First-principles data

r²SCAN predicts that tin-119 Mössbauer spectra of Sn2InMg7 (I4/mmm, No. 139) has a Sn isomer shift δ (vs. CaSnO3 or SnO2) of 1.81 mm/s, a Mössbauer quadrupole splitting of tin of -0.43 mm/s, an electric field gradient Vzz at Sn of 5.19 ×10²¹ V/m² and a Sn-site field-gradient asymmetry parameter of 0.00. r²SCAN gives Zr2PS (R3m, No. 160) an optical dielectric constant (real part, 633 nm) of -6.7 and an ε″(633 nm) of 20. r2SCAN+U shifted to the HSE06 gap predicts that Ca2MnB2O6 (C2/m, No. 12) has an energy at which direct absorption first reaches 1 per micrometre of 5.44 eV, a calculated offset of the absorption onset above the band gap of 0.82 eV, an energy at which direct absorption first reaches 10 per micrometre of 6.55 eV, a 589 nm absorption coefficient due to k-conserving transitions of 0.00 per μm and a limiting efficiency of a 0.5-micrometre-thick solar cell based on the direct absorption spectrum of 0.0 %. r²SCAN gives CuAg2Au6 (C2/m) an electric field gradient Vzz at Ag of -1.09 ×10²¹ V/m² and an Ag-site field-gradient asymmetry parameter of 0.47. HSE06 predicts that Ti(H2PO4)(PO4) (P21/c) has a calculated lowest direct bandgap of 4.66 eV and a calculated Eg^SOC of 4.62 eV. r²SCAN predicts that MgInAl (C2/m) has a ρλ along the worst axis of 11.8 ×10⁻¹⁶ Ω m². r2SCAN+rVV10 gives RhCo5Se12 (C2/m, No. 12) a formation energy from the elements of -0.31 eV per atom. r2SCAN+rVV10 gives InLiCs2P2 (Ibam, No. 72) an electric field gradient Vzz at Cs of -1.94 ×10²¹ V/m², a Cs-site field-gradient asymmetry parameter of 0.91, a Cs quadrupolar coupling constant CQ (absolute value) of 0.161 MHz, a position of the highest-frequency peak in the cesium NQR spectrum of 0.031 MHz, an electric field gradient Vzz at Li of 0.104 ×10²¹ V/m² and a Li-site field-gradient asymmetry parameter of 0.63.